DFT results

Crystal	Symmetry	System	Method	Remark	Result
polar orthorhombic (Pca21) ZrO2 with La on 6.25% of the cation sites and compensating vacancies on 1.56% of the O sites	-	(111) film at +2% biaxial strain, one quasi-random Zr30La2O63 cell	r2SCAN+rVV10	-	mass density ρ 5.911 g/cm³; effective frequency of the polar phonons 262 1/cm
the aqueous cleavage of the Si-O bond of Si(OH)F2-OSiH3 (a cluster model of SiO2) by F⁻	-	2 further explicit waters, etchant at 1 mol/L, associative path	ωB97M-V/SMD//B3LYP-D4	this method missed its lab check	ΔE‡_elec(gas) contribution to ΔG‡ (25 °C) 121.3 kJ/mol; solvation contribution to the Gibbs free energy of activation (implicit solvent, 25 °C) -45.6 kJ/mol; zero-point vibrational energy (ZPVE) contribution to the Gibbs energy of activation at 25 °C -11.1 kJ/mol; thermal enthalpy part of the Gibbs energy barrier at 25 °C -6.5 kJ/mol; −TΔS contribution to ΔG‡ at 25 °C 16.0 kJ/mol
hydrated SO3²⁻ ion in solution	-	singlet; ligand, in any protonation state: sulfite	ωB97M-V/SMD//B3LYP-D4 with no outer waters	-	most negative donor atom charge (IAO) -1.2 e
non-crystalline Si3N4 with 4.3 surface NH2 and 4.3 surface NH per square nanometer	-	tetrakis(dimethylamido)molybdenum adsorbed on a full inhibitor layer of acetylacetone (enol) (bound by Hacac + NH2* → C5H7O2* + NH3; 3.4 per nm²), less one molecule per cell,, 1.16 nm² cell, gas at 10 Pa	transition-state theory on r2SCAN+rVV10	not checked against measurements; one patch of a glass that a learned potential made; the slab has a lower form; with estimated vibrations	common logarithm of the fraction of sites occupied by the intact molecule at equilibrium at 250 °C, disregarding reactions -6.0
the reactant complex of the gas-phase reaction WCl5 + SiH(OSiH3)3 → WHCl4 + SiCl(OSiH3)3	-	doublet; second reactant: a molecular model of a hydride; surface modeled: silica	ωB97M-V//ωB97X-D3(BJ)	not checked against measurements; strong spin-orbit coupling is left out	enthalpy relative to the separated reactants at 298 K -56.0 kJ/mol
diamond cubic Si	Fd-3m, no. 227	nearest-neighbor C_i–N_Si pair, charge -1, atom: Si with 1 N at 1.76 Å, 1 C at 1.94 Å and 2 Si at 2.38 to 2.65 Å, 1.8 Å from the defect	HSE06 ΔSCF on r2SCAN geometries	such values missed their lab check; one k-point can split like atoms by about 0.3 eV; the frozen core may make Si's shifts 10 to 20% too large	Si 2p XPS chemical shift relative to the defect-free host -0.27 eV
isolated slab of 6 cation layers cleaved from bulk rutile SnO2 (P42/mnm) along the (101) plane	-	with 1 × (3 O replaced by 2 N) on each face per 27 Å² cell	r2SCAN+rVV10	not checked against measurements	mean surface M–(μ_4-N) bond distance 2.18 Å; average Bader charge of 4-fold coordinated surface N -1.47 e; mean surface M–(μ_2-O) bond distance 2.04 Å; average Bader charge of 2-fold coordinated surface O -1.19 e; mean surface M–(μ_3-O) bond distance 2.11 Å; average Bader charge of 3-fold coordinated surface O -1.28 e
thermal ALD growth of Mo on the Mo(110) surface by alternating Mo(η6-C6H5Et)2 and O3 pulses	-	doses: 10 Pa for 2 s then 100 Pa for 10 s, with 5 s purges, PhEt: ethylbenzene	a mean-field microkinetic model on optB88-vdW//rev-vdW-DF2 (worse than guessing on published processes)	this model missed its lab check; the model has no sink for the precursor's carbon, so any that stays limits growth; saturation is unsure, as dense layers rebuild the surface; no growth of Mo, with solid MoO2 favoured; that may be false, as this functional puts deposition too far uphill; the lack of growth may be false, as a ligand can't leave in the model	net GPC (Mo, 200 °C) 0.00 atoms/nm²; net GPC (Mo, 300 °C) 0.00 atoms/nm²
substitutional Ru on Al sites at the Σ27 (1 -4 1)/(-11 -4 5) asymmetric grain boundary (35.4°) of CsCl-type RuAl	-	lowest arrangement found, 1.77 antisite atoms per nm²	RPBE	not checked against measurements	segregation energy averaged over the antisite atoms (from a substitutional site in bulk RuAl, negative = favourable) -0.71 eV
gas-phase reaction [La(nPr)3]2 → 2 La(nPr)3	-	-	PBE0-D3(BJ)	not checked against measurements	298 K dissociation enthalpy 177.5 kJ/mol; ΔS(298 K, 1 bar) for the reaction 193 J/(mol K)
the gas-phase dissociation AsO2(OH) → AsO(OH) + O	-	-	ωB97M-V//ωB97X-D3(BJ)	not checked against measurements	dissociation energy at 0 K 2.71 eV
bare Cu(111)	-	reaction SiH3(NiPr2) → C6H16NSi* + H* (by C-H scission; SiH3(NiPr2) = (diisopropylamino)silane), 0.88 nm² cell	r2SCAN+rVV10	-	dTS(C–H) of the bond cleaved in the reaction 1.87 Å; TS imaginary frequency (lower bound) 508 1/cm
two-dimensional CuInP2S6 monolayer of the CuInP2S6 type	-	at -4% biaxial strain, in a form with the mobile ion in the middle plane, moved towards the other metal, on the polar form's lattice	DFT (LDA)	not checked against measurements	energy difference from the polar phase 82.36 meV per 10-atom cell
CsCl-type AuLu	-	-	RPBE + Boltzmann transport with electron-phonon scattering	the same calculation in r2SCAN missed its lab check on Hall coefficients for a constant mean free path	low-field Hall coefficient R0 at T = 295 K 1.06 ×10⁻¹⁰ m³/C; phonon-limited Hall mobility μH at 295 K 6.5 cm² V⁻¹ s⁻¹
polar orthorhombic HfO2	Pca2_1, no. 29	point defect H_i, charge 0, spin 1/2, about C1 symmetry, nucleus: H with 1 O at 1.05 Å and 3 Hf at 2.30 to 2.54 Å, part of the defect and with the most spin	DFT-HSE06	this charge is never the stable one; the electron may be partly the host's own	¹H principal hyperfine coupling constant (smallest in magnitude) 28.4 MHz; middle principal ¹H HFC value by magnitude 32.0 MHz; ¹H A-tensor principal component of greatest magnitude 97.3 MHz
bare Co(0001)	-	reaction Ru(EtCp)2 → C14H17Ru* + H* (by C-H scission; Ru(EtCp)2 = bis(ethylcyclopentadienyl)ruthenium) at a full inhibitor layer of acetylacetone (enol) (bound by Hacac → C5H7O2* + ½ H2; 2.7 per nm²), less one molecule per cell,, 1.47 nm² cell	r2SCAN+rVV10	not checked against measurements; the inhibitors move aside, over an unknown barrier	final-state energy with products adsorbed, relative to reactants at infinite separation -0.76 eV